Simulation summary

Calculations on Cd2Zn3SSe4 in C2 with HSE06 yield a computed smallest direct gap of 2.038 eV.
Calculations on Se substituting for As in In2Ga5As2Sb5 in Imm2 (1 in 4) with r2SCAN (remark: doubtful) yield a substitution energy of 0.1 eV.
With HSE06, we obtain for Ir₂ScAs₂ in Fmmm a density of states within about 0.4 eV of the Fermi level of 0.427 states/eV per atom.
Calculations on a (1 0 1)-oriented surface of AlAgSe₂ in P4₂/m (12.9 Å film) with HSEsol yield an electron affinity of 3.2 eV.
With HSE06, we obtain for a (0 1 0)-oriented surface of GaIn₄PAs₄ in Cm (6.3 Å film) a computed band gap of 1.0 eV.
Calculations on AlB₂ in P6/mmm with BEEF-vdW yield a density of states within about 0.4 eV of the Fermi level of 0.109 states/eV per atom.
Calculations on a neutral sulfur vacancy defect (site 2 of 6) in Sn₃Ti₂S₆Se₄ in P3m1 (45-atom cell) with mBEEF (remark: doubtful: the moment doesn't fit the electron count, so bands are partly filled on this k-mesh) yield a net spin moment of the cell of 1.703 μB and a largest spin moment on one atom of 0.629 μB.
Calculations on a (112̄0)-oriented surface of AlInAs₂ in P3m1 (8.3 Å film) with PBEsol yield an ionization potential of 5.3 eV.